Calculations on Bi(Mn) in MgMnHfSe4 in Imma (site fraction 1/4) with HSE06 hybrid DFT (remark: doubtful: it includes the strain energy of another functional's geometry) yield a substitution energy of 2.1 eV.
Calculations on La(Sr) (site 2 of 2) in Sr3ScTi2O9 in P-3m1 (site fraction 1/6) with HSE06 hybrid DFT yield a density of states within about 0.4 eV of the Fermi level of 0.288 states/eV per atom.
With r2SCAN meta-GGA, we obtain for Na6H2ClF3 in Cm (remark: doubtful) a hole mass (harmonic mean over directions) of 2.207 m_e.
With PET-OMat-S (machine-learned potential), we obtain for the Zr5NbC6 (010) surface in C2/m (14.7 Å thick layer) a surface energy of 2.9 J/m2.